DFT results

Q: What does r²SCAN give for a neutral oxygen-site vacancy (V_O) in Sr2MnGaO5 (Ima2) (O-rich regime)?
A: The ΔEf is 4.0 eV.

Task: estimate the r²SCAN result for a neutral oxygen-site vacancy (V_O) in lanthanum orthoferrite (LaFeO3) (O-rich regime).
Answer: ΔEf 4.9 eV

Q: What does r²SCAN give for a neutral niobium-site vacancy (V_Nb) in TlNbO4 (P2/c) (Nb-rich regime)?
A: The ΔEf is 14.2 eV.

Task: estimate the r²SCAN result for a neutral oxygen-site vacancy (V_O) in BaAgO2 (P4/mmm) (O-rich regime).
Answer: ΔEf 1.4 eV

Task: estimate the r²SCAN result for a neutral Cu vacancy in RbCuPdSe5 (P21/m) (Cu-rich).
Answer: ΔEf 0.9 eV

Q: What does HSE give for a neutral oxygen-site vacancy (V_O) in MgCd2O3 (Cmc21) (O-rich regime)?
A: The ΔEf is 3.1 eV.

Q: What does r²SCAN give for a neutral N vacancy in SrAlSiN3 (P21) (N-rich)?
A: The ΔEf is 5.3 eV.

Q: What does r²SCAN give for a neutral oxygen-site vacancy (V_O) in CaAl2Si6O16 (P1) (O-rich regime)?
A: The ΔEf is 5.5 eV.

Task: estimate the r²SCAN result for a neutral indium-site vacancy (V_In) in InAlSe2 (I4/mcm) (In-rich regime).
Answer: ΔEf 1.2 eV

Task: estimate the r²SCAN result for a neutral gallium-site vacancy (V_Ga) in Sc3Ir4Ga8 (Fm-3m) (Ga-rich regime).
Answer: ΔEf 0.8 eV

Q: What does r²SCAN give for a neutral bismuth-site vacancy (V_Bi) in michenerite (BiPdTe) (Bi-rich regime)?
A: The ΔEf is 1.6 eV.

Q: What does r²SCAN give for a neutral nitrogen-site vacancy (V_N) in Hf2TlN (P63/mmc) (N-rich regime)?
A: The ΔEf is 4.0 eV.

Task: estimate the r²SCAN+U result for a neutral oxygen-site vacancy (V_O) in ZnNiSi2O6 (C2/c) (O-rich regime).
Answer: ΔEf 5.5 eV

Task: estimate the r²SCAN result for a neutral strontium-site vacancy (V_Sr) in SrAg2 (Imma) (Sr-rich regime).
Answer: ΔEf 2.4 eV

Task: estimate the r²SCAN+rVV10 result for a neutral indium-site vacancy (V_In) in In4AsTe3 (I4/mmm) (In-rich regime).
Answer: ΔEf 0.3 eV

Task: estimate the r²SCAN result for a neutral cadmium-site vacancy (V_Cd) in AgCd2GaS4 (Pmn21) (Cd-rich regime).
Answer: ΔEf 3.9 eV

Q: What does r²SCAN+rVV10 give for a neutral selenium-site vacancy (V_Se) in Pb2SiSe4 (P21/c) (Se-rich regime)?
A: The ΔEf is 2.2 eV.

Task: estimate the r²SCAN result for a neutral nitrogen-site vacancy (V_N) in LaHf3N5 (Cmcm) (N-rich regime).
Answer: ΔEf 1.1 eV

Q: What does r²SCAN+rVV10 give for a neutral selenium-site vacancy (V_Se) in alpha-tin selenide (Pnma) (Se-rich regime)?
A: The ΔEf is 2.5 eV.

Q: What does r²SCAN give for a neutral indium-site vacancy (V_In) in mercury indium sulfide (HgIn2S4) (Fd-3m) (In-rich regime)?
A: The ΔEf is 4.4 eV.

Q: What does r²SCAN give for a neutral oxygen-site vacancy (V_O) in Bi4Ta2O11 (P-1) (O-rich regime)?
A: The ΔEf is 3.3 eV.

Q: What does r²SCAN give for a neutral manganese-site vacancy (V_Mn) in MnFe2Ge3 (Cmmm) (Mn-rich regime)?
A: The ΔEf is 1.0 eV.

Task: estimate the r²SCAN result for a neutral Zn vacancy in MgPdZn2 (I4/mmm) (Zn-rich).
Answer: ΔEf 0.8 eV

Task: estimate the r²SCAN result for a neutral nitrogen-site vacancy (V_N) in ZrTa2N (P4/nmm) (N-rich regime).
Answer: ΔEf 3.8 eV

Q: What does r²SCAN give for a neutral oxygen-site vacancy (V_O) in Ti2Sn3O10 (P-421m) (O-rich regime)?
A: The ΔEf is 4.3 eV.

Task: estimate the r²SCAN result for a neutral C vacancy in V8GaC4 (C2/m) (C-rich).
Answer: ΔEf 2.3 eV

Task: estimate the r²SCAN+U result for a neutral nickel-site vacancy (V_Ni) in O'3-sodium nickel oxide (C2/m) (Ni-rich regime).
Answer: ΔEf 5.3 eV

Task: estimate the r²SCAN+rVV10 result for a neutral Te vacancy in BaAg2Te2 (Pnma) (Te-rich).
Answer: ΔEf 2.0 eV

Q: What does r²SCAN give for a neutral barium-site vacancy (V_Ba) in Ba3Ag4Bi4 (Immm) (Ba-rich regime)?
A: The ΔEf is 3.1 eV.

Task: estimate the r²SCAN+rVV10 result for a neutral selenium-site vacancy (V_Se) in NaCl-type barium selenide (Se-rich regime).
Answer: ΔEf 4.9 eV

Q: What does r²SCAN give for a neutral bismuth-site vacancy (V_Bi) in SrCaYBiO6 (P21) (Bi-rich regime)?
A: The ΔEf is 9.5 eV.

Q: What does r²SCAN+rVV10 give for a neutral tellurium-site vacancy (V_Te) in Ge5Te6 (R-3m) (Te-rich regime)?
A: The ΔEf is 0.9 eV.